Computed values

## amorphous InGaZnO4, Zn atom (bonded to 4 O and 1 H; to 5 O without the defect; 1.94 Å from the defect) at an O vacancy holding one H (charge +1; as H on metal; the missing O was bonded to 1 In, 1 Ga and 2 Zn; nearest metals Ga at 1.9 Å, Zn at 2.3 Å, Zn at 2.4 Å, In at 2.5 Å and Zn at 3.2 Å)
DFT-r2SCAN results
remark: not checked against measurements; a learned potential made the glass; without the cell's charged background, about 0.2 eV higher per unit of positive charge; with the core hole its sign may differ
initial-state Zn 1s core-level binding energy shift relative to the Zn average in the defect-free film: 0.18 eV
initial-state Zn 1s core-level shift (CLS) from the same atom's binding energy in the pristine structure: 0.10 eV